Task: estimate the transition-state theory on r2SCAN+rVV10 result for the reaction Ru(EtCp)(dmpd) → C14H19Ru* + H* (by C-H scission; Ru(EtCp)(dmpd) = (2,4-dimethylpentadienyl)(ethylcyclopentadienyl)ruthenium) at a full inhibitor layer of trimethoxy(propyl)silane (bound by Si(nPr)(OMe)3 → SiC6H15O3* + ½ H2; 1.9 per nm²), less one molecule per cell, on bare Ru(0001) slab (1.57 nm² cell, gas at 10 Pa) (remark: not checked against measurements; assumes that the H is carried off; with estimated vibrations).
Answer: base-10 logarithm of the per-site net rate in s⁻¹ at 150 °C, assuming no competing reactions 4.2, base-10 logarithm of the per-site net rate in s⁻¹ at 250 °C, assuming no competing reactions 4.1 and base-10 logarithm of the per-site net rate in s⁻¹ at 350 °C, assuming no competing reactions 4.1

Q: What does transition-state theory on HSE06-D3(BJ)//r2SCAN+rVV10 give for the reaction O-H* + SiMe3(NHSiMe3) → O-SiMe3* + SiMe3(NH2) (SiMe3(NHSiMe3) = hexamethyldisilazane) on amorphous SiO2 with 4.1 OH per nm² (1.45 nm² cell, gas at 10 Pa) (remark: r2SCAN+rVV10 missed its lab check on sticking probabilities; one patch of a glass that a learned potential made; the reference surface relaxed to a lower form; the slab has a lower form)?
A: The base-10 logarithm of the per-site net rate in s⁻¹ at 150 °C, assuming no competing reactions is 2.7, the base-10 logarithm of the per-site net rate in s⁻¹ at 250 °C, assuming no competing reactions is 1.7, the base-10 logarithm of the per-site net rate in s⁻¹ at 350 °C, assuming no competing reactions is 0.9 and the base-10 logarithm of the per-site net rate in s⁻¹ at 450 °C, assuming no competing reactions is 0.3.

Q: What does transition-state theory on optB88-vdW//r2SCAN+rVV10 give for the reaction BuCCH → C6H9* + H* (by C-H scission; BuCCH = 1-hexyne) on OH-terminated amorphous HfO2 (6.7 OH nm⁻²) (1.19 nm² cell, gas at 10 Pa) (remark: r2SCAN+rVV10 missed its lab check on sticking probabilities; one patch of a glass that a learned potential made; the product can fall back, so it assumes a further step that takes 1 s; with estimated vibrations)?
A: The base-10 logarithm of the per-site net rate in s⁻¹ at 150 °C, assuming no competing reactions is -12.3, the base-10 logarithm of the per-site net rate in s⁻¹ at 250 °C, assuming no competing reactions is -12.7, the base-10 logarithm of the per-site net rate in s⁻¹ at 350 °C, assuming no competing reactions is -13.1 and the base-10 logarithm of the per-site net rate in s⁻¹ at 450 °C, assuming no competing reactions is -13.3.

Q: What does transition-state theory on optB88-vdW//r2SCAN+rVV10 give for the reaction N-H* + PCl3 → N-PCl2* + HCl on a-Si3N4 slab terminated by NH2 (4.3 nm⁻²) and NH (4.3 nm⁻²) (1.16 nm² cell, gas at 10 Pa) (remark: r2SCAN+rVV10 missed its lab check on sticking probabilities; its edge-sharing tetrahedra may be unusually reactive; one patch of a glass that a learned potential made; the adsorbed by-product has given its proton to another atom; the adsorbed molecule has a nearly broken bond; the slab has a lower form)?
A: The base-10 logarithm of the per-site net rate in s⁻¹ at 150 °C, assuming no competing reactions is 4.3, the base-10 logarithm of the per-site net rate in s⁻¹ at 250 °C, assuming no competing reactions is 4.3, the base-10 logarithm of the per-site net rate in s⁻¹ at 350 °C, assuming no competing reactions is 4.1 and the base-10 logarithm of the per-site net rate in s⁻¹ at 450 °C, assuming no competing reactions is 3.7.